amorphous 3:2:1 indium-gallium-zinc oxide, O atom (neighbours Ga at 1.88 Å (which has 4 O), Ga at 2.01 Å (5 O), In at 2.13 Å (5 O), In at 2.48 Å (5 O); 3.34 Å from the defect) at an O vacancy holding one H (charge +1; as H on metal; the missing O was bonded to 1 In, 1 Ga and 2 Zn; nearest metals In at 2.0 Å, Zn at 2.1 Å, Zn at 2.3 Å, Ga at 2.5 Å and In at 3.6 Å) by r²SCAN ΔSCF (remark: not checked against measurements; a learned potential made the glass; includes a lasting rearrangement of the glass; without the cell's charged background, about 0.2 eV higher per unit of positive charge) -> XPS chemical shift ΔE_b of the O 1s level relative to its mean in the defect-free film 0.90 eV
H-covered Si(100)-p(2×1) with all dimers doubly occupied (one H per dimer Si), surface Si atom (bonded to H and 2 Si; level with the adsorbate-free surface's top heavy atom) beside intact adsorbed OH, θ = 0.85 nm⁻² by r²SCAN ΔSCF on r²SCAN+rVV10 geometries (remark: its lab check passed, but had no case like this; a bond of the surface opens) -> binding energy E_b of the silicon 2p3/2 level with respect to the vacuum level of the surface without adsorbates (calibrated to one measured line) 104.06 eV, Si 2p3/2 relative binding energy (substrate line set to zero) 0.21 eV, initial-state contribution to the substrate-referenced silicon 2p3/2 binding-energy shift 0.08 eV, Si 2p3/2 core-level shift from the substrate line (final-state part only) 0.13 eV